tetragonal HgP2 (P4_32_12), vacancy on the mercury sublattice, in the growth that favours it most by r²SCAN with HSE06 band edges (remark: further charges may be stable) -> formation energy at the VBM for charge state 0 2.56 eV, formation energy at the VBM for charge state -1 2.59 eV, formation energy at the VBM for charge state -2 2.78 eV
tetragonal scheelite LuNbO4, zirconium on the lutetium site, in the growth that favours it most by r²SCAN with HSE06 band edges (remark: further charges may be stable) -> formation energy at the VBM for charge state +1 -3.85 eV, formation energy at the VBM for charge state 0 0.53 eV
monoclinic Lu2WO6 (P2/c), hydrogen at an interstitial site, in the growth that favours it most by r²SCAN with HSE06 band edges -> formation energy at the VBM for charge state +1 -2.20 eV, formation energy at the VBM for charge state 0 1.44 eV, formation energy at the VBM for charge state -1 5.77 eV
orthorhombic ordered Mg0.5Zn0.5Se (Pmc2_1), vanadium on the magnesium site, in the growth that favours it most by r²SCAN+rVV10 with HSE06 band edges -> formation energy at the VBM for charge state +3 -0.13 eV, formation energy at the VBM for charge state +2 -0.47 eV, formation energy at the VBM for charge state +1 -0.50 eV, formation energy at the VBM for charge state 0 1.21 eV, formation energy at the VBM for charge state -1 4.50 eV